Calculated properties

Formula; Symmetry; System; Method; Ionization potential (IP) [eV]
rhombohedral ordered AlP0.5As0.5(11-20) surface; R3m, #160; 17.7 Å thick film; PBE+D3; 5.40